Simulation summary

PbVTeO₆ (space group P-31c); HSE06 hybrid DFT; calculated band gap 2.85 eV
TiRh₄Zn₃ (space group I4/mmm); r2SCAN meta-GGA; reflectance (450 nm) 57 %; reflectance (550 nm) 54 %; reflectance (633 nm) 54 %; reflectance (650 nm) 54 %
Y₄AuS₃ (space group Cmmm); r2SCAN meta-GGA; width of hyperbolic range 0.00 eV; mean interband ε2 from 800 to 2500 nm 24
Pd₈ZnSb₂ (space group C2/m); r2SCAN meta-GGA; interband ε2 (0.5 eV) 89; interband ε2 (0.75 eV) 48; interband ε2 (1 eV) 27; interband ε2 (1.25 eV) 23; interband ε2 (1.5 eV) 20; interband ε2 (2 eV) 18
Mg₃Pt (space group P6₃/mmc); r2SCAN meta-GGA; permittivity at 633 nm (ε1) -5.8; permittivity at 633 nm (ε2) 11
NaUGeO₅ (space group C2/c); r2SCAN+U; sizes of spin moments (with spin-orbit coupling, U) 0.83 μB
Ca2Rh3Ir2B4 (space group Fmmm); r2SCAN meta-GGA; interband ε2 (0.5 eV) 21; interband ε2 (0.75 eV) 18; interband ε2 (1 eV) 17; interband ε2 (1.25 eV) 21; interband ε2 (1.5 eV) 19; interband ε2 (2 eV) 18
Pd5HgP (space group P4/mmm); r2SCAN meta-GGA; bulk modulus 164 GPa
YTaRh2Sb2 (space group Pmn21); r2SCAN meta-GGA; mean Bader charge (Y) 1.67 e; mean Bader charge (Ta) 1.46 e; mean Bader charge (Rh) -1.23 e; mean Bader charge (Sb) -0.34 e
KCeBr4 (space group C2/m); r2SCAN+rVV10; effective density of valence states at 300 K 2.9e+21 per cm³; distance to the next valence band of its spin 1.84 eV; distance to the valence top of the other spin 1.82 eV
Mg2AlSn (space group I4/mmm); r2SCAN meta-GGA; calculated band gap 0.00 eV
Am₂O₂(CO₃) (space group Cmcm); HSE06 hybrid DFT; calculated band gap 2.93 eV
Ca2Au3Sn5 (space group Cmc21); r2SCAN meta-GGA; calculated band gap with spin-orbit coupling 0.00 eV
Sc₆Zn₅In (space group Immm); r2SCAN meta-GGA; permittivity at 633 nm (ε1) 0.50; permittivity at 633 nm (ε2) 19
ZrPd₆Pt (space group P4/mmm); r2SCAN meta-GGA; resistivity times mean free path along worst axis 14.1 ×10⁻¹⁶ Ω m²
K₁₀Se₄S (space group I4/m); r2SCAN+rVV10 shifted to the HSE06 gap; refractive index at long wavelengths 1.80; electronic permittivity 3.23; refractive index at 589 nm 1.88; birefringence at long wavelengths 0.000; birefringence at 589 nm 0.000; Abbe number 12
Sr₂GaTaO₆ (space group C2/m); r2SCAN meta-GGA; electrons per atom (filled shells, O 2p) 5.1; band centre from the valence band top (filled shells, O 2p) -2.05 eV
Zr2NiIr (space group P21/m); r2SCAN meta-GGA; mean Bader basin volume (Zr) 13.8 Å³; mean Bader basin volume (Ni) 17.3 Å³; mean Bader basin volume (Ir) 25.1 Å³
Ba₂FeTeO₆ (space group I4/mmm); r2SCAN+U; mean Bader charge (Ba) 1.60 e; mean Bader charge (Fe) 1.52 e; mean Bader charge (Te) 3.37 e; mean Bader charge (O) -1.35 e
ZrCu₂Zn₉ (space group I4₁/amd); r2SCAN meta-GGA; field gradient Vzz (Zr) -1.19 ×10²¹ V/m²; field gradient's asymmetry (Zr) 0.00; quadrupole coupling size (Zr) 5.06 MHz; highest NQR line (Zr) 1.52 MHz; field gradient Vzz (Cu) 1.38 ×10²¹ V/m²; field gradient's asymmetry (Cu) 0.45
ScOs₂ (space group P6₃/mmc); r2SCAN meta-GGA; unscreened plasma energy of free electrons 4.10 eV; least unscreened plasma energy over polarisations 3.21 eV; lowest plasmon 16.34 eV; plasmonic quality −ε1/ε2 at 633 nm 0.07; sunlight absorbed by an opaque piece 36 %; daylight through a 10 nm film 14 %
C₃₀H₃₀N₂O₁₆Tm₂ (space group P-1); r2SCAN+rVV10; electron density of states mass 13 m_e; effective density of conduction states at 300 K 1.1e+21 per cm³; distance to the next conduction band 0.13 eV; hole mass 11 m_e; hole density of states mass 8.2 m_e; effective density of valence states at 300 K 5.9e+20 per cm³
Cm₃CoAl₃Ge₂ (space group P-62m); r2SCAN meta-GGA; permittivity at 633 nm (ε1) 10; permittivity at 633 nm (ε2) 27
W₅Mo₄ (space group I4/mmm); r2SCAN meta-GGA; nearest neighbours (Mo–Mo) 2.74 Å; nearest neighbours (W–W) 2.74 Å
Hf₂CuZn (space group Fm-3m); r2SCAN meta-GGA; log moment slope with log volume 1.26; hydrostatic bulk modulus 130 GPa
Hf₄GaC₂P (space group P-6m2); r2SCAN meta-GGA; mean Bader basin volume (Hf) 12.9 Å³; mean Bader basin volume (Ga) 24.2 Å³; mean Bader basin volume (C) 14.5 Å³; mean Bader basin volume (P) 20.7 Å³
TiVB2 (space group Amm2); r2SCAN meta-GGA; colour CIELAB (L*) 74; colour CIELAB (a*) 3; colour CIELAB (b*) 0.00; colour CIELAB (C*) 3
K₃ZnMn₂F₉ (space group P-3m1); r2SCAN+U; distance to the next valence band of its spin 0.00 eV
PrCo3P2 (space group Pmmn); r2SCAN meta-GGA; formation energy -0.77 eV per atom
Cs₆Au₂O (space group P2₁/c); r2SCAN meta-GGA; states at Fermi level with spin-orbit coupling 0.64 per eV per atom
Ag₃Bi₃TiSe₈ (space group R-3m); r2SCAN with spin–orbit coupling; r2SCAN gap with the coupling 0.31 eV
Er₂H₂IBr₃ (space group P3m1); r2SCAN+rVV10; electron mass (in the ab plane) 1.2 m_e; electron mass (along c) 0.70 m_e